First-principles data

According to HSE12s, platinum diselenide (space group R3̄m) has a calculated minimum direct band gap of 1.113 eV.

At the HSE06 level, BaPb2Nb2O8 (space group R3m) shows a calculated density of 6.402 g cm⁻³, a mean nearest-neighbour distance of 1.962 Å, a lattice parameter a of 6.068 Å, a unit-cell parameter c of 21.12 Å, a mean separation ⟨d⟩ between barium and its 4 closest neighbors of 2.704 Å and a mean separation ⟨d⟩ between lead and its 4 closest neighbors of 2.541 Å.

At the HSE12s level, the (001) surface of Sc₅S₂ (space group C2/c) (12.4 Å thin film) shows a D(E) averaged from about 0.2 eV below to about 0.2 eV above E_F of 0.800 states/eV per atom.

According to PET-MAD-S 1.6+D3(BJ) (machine-learned potential), ordered Al₀.₅Ga₀.₅GeS₃ (space group P312) has a volume of 20.1 Å³/atom.

According to mBEEF, an atomically thin sheet of SnInSe₃ (space group P3̄1m) (thickness of 2 layers) has a calculated VBM–CBM gap of 1.01 eV.

According to TM, the Ni_Mg defect (site 2 of 2) in magnesium orthosilicate (space group P3̄m1) (substituted fraction x = 1/12) has a total magnetic moment per cell of 2 μB and a maximum site-projected spin moment of 1.611 μB.

According to mBEEF, the (101) surface of In₂CuPd₃ (space group P4/mmm) (9.2 Å thin film) (remark: doubtful: it includes the strain energy of another functional's geometry) has a surface energy per unit area of 1.25 J/m².

According to LDA, the (112̄0) surface of Ga₂InB₂Sb₅ (space group R3m) (4.1 Å thin film) has a VBM depth below vacuum of 5.16 eV.

According to r2SCAN, the Rh_Co defect (site 2 of 3) in RuCo₃La₂Ge₄ (space group C222) (substituted fraction x = 1/9) has a lattice parameter a of 5.898 Å, a b-axis length of 5.907 Å, a unit-cell parameter c of 10.19 Å, an average bond length at the dopant site (4 nearest neighbors) of 2.444 Å and a relative change in volume per atom of 0.789 %.

At the r²SCAN+D3(BJ)-ATM level, ordered LiNbSe₁.₅S₀.₅ (space group P3m1) shows a volume of 17.3 Å³/atom.

According to r2SCAN, Al₂La₂SrGe₄ (space group Cm) has a D(E) averaged from about 0.4 eV below to about 0.4 eV above E_F of 0.443 states/eV per atom and an excess enthalpy over a mechanical mixture of C2/m Sr₃Al₂Ge₄ and C2/m La₃Al₂Ge₄ of 30.59 meV per atom.

According to PBEsol, the (101̄0) surface of RhScAs (space group P6̄2m) (5.7 Å thin film) has a surface energy per unit area of 1.83 J/m².